crystal, symmetry, functional, ΔH_f [eV atom⁻¹], measured
tetragonal hafnium monosulfide, I4₁md, r2SCAN, -1.69, -
W4N8H7, R3m, rev-vdW-DF2, -0.50, -
rhombohedral Ni₃SiO₆, R3, r2SCAN+U, -1.63, -
AlWOF5, I4/m, r2SCAN+U, -3.11, -
monoclinic Al₆As₄O₁₅, C2/c, r2SCAN, -2.47, -
CuO, Pnma, r2SCAN+U, -0.77, "CuO (monoclinic, C2/c): formation enthalpy = -157.3 kJ/mol, or -0.8152 eV/atom"
monoclinic Sr₃DyO₄, C2/m, r2SCAN+rVV10, -3.06, -
rhombohedral AgBe₃AlO₅, R3m, r2SCAN, -2.63, -